## tetragonal HgMo3Ti3 in P4/nmm
r2SCAN results
E_f: -0.1 eV atom⁻¹